A surface Ru atom (bonded to 9 Ru, and to O and C of the adsorbate; level with the adsorbate-free surface's top heavy atom; one of 3 alike) beside intact adsorbed Cr(CO)6 on clean Ru(0001) (coverage 0.99 per nm²) was studied in PBEsol ΔSCF on r2SCAN+rVV10 geometries (remark: its lab check passed, but had no case like this; at best metastable, as a reacted form is lower), where its Ru 3d5/2 core-level binding energy relative to EF (calibrated against one experimental peak) equals 279.96 eV and its Ru 3d5/2 relative binding energy (substrate line set to zero) equals -0.04 eV.